Measurements on La3Te4 (I-43d) find a = 9.621 Å (Th3P4 type). We ran LAK on La3Te4 (space group I-43d) and found that its cell length a is 9.898 Å.